1. rhombohedral Al4P2AsSb (space group R3m), at 8 GPa: PET-OMat-S (machine-learned potential) mean atomic volume 21.4 Å3/atom
2. Nb2Pd3 (space group Immm), +1.5% uniaxial strain along [010]: r²SCAN+SOC mean atomic volume 15.9 Å3/atom